{"compound": "Ru3Ti2W", "space_group": "P4/mmm", "method": "r²SCAN", "resistivity times mean free path, ρλ (along c) [10⁻¹⁶ Ω m²]": 14.84}
{"compound": "NbVSi", "space_group": "P3m1", "method": "GGA-PBEsol", "resistivity times mean free path, ρλ (along c) [10⁻¹⁶ Ω m²]": 11.13}
{"compound": "3R-CaSi2", "space_group": "R-3m", "system": "at 1 GPa", "method": "GGA-PBEsol", "resistivity times mean free path, ρλ (along c) [10⁻¹⁶ Ω m²]": 34.80}
{"compound": "nickeline (NiAs)", "space_group": "P63/mmc", "system": "-2% biaxial strain in the (0001) plane", "method": "GGA-PBEsol", "resistivity times mean free path, ρλ (along c) [10⁻¹⁶ Ω m²]": 7.769, "energy relative to the unstrained cell [meV/atom]": 8.525, "mean in-plane stress, positive in tension [GPa]": -5.075}
{"compound": "Si3W2", "space_group": "I4/mmm", "system": "on the lattice of W2Al3", "method": "r²SCAN", "resistivity times mean free path, ρλ (along c) [10⁻¹⁶ Ω m²]": 9.512}
{"compound": "LaLiSi3", "space_group": "I4mm", "method": "GGA-PBEsol", "resistivity times mean free path, ρλ (along c) [10⁻¹⁶ Ω m²]": 50.54}
{"compound": "hexagonal close-packed Re", "method": "vdW-DF-C09", "resistivity times mean free path, ρλ (along c) [10⁻¹⁶ Ω m²]": 4.422}
{"compound": "C2NbTi", "space_group": "P4/mmm", "system": "1 + 1 superlattice", "method": "r²SCAN", "resistivity times mean free path, ρλ (along c) [10⁻¹⁶ Ω m²]": 9.625}